Simulation summary

With rSCAN, we obtain for the magnesium zinc aluminum oxide MgZnAl₄O₈ (F4̄3m) a mixing energy relative to MgAl₂O₄ and ZnAl₂O₄ in the Fd3̄m structure of -1.368 meV per atom.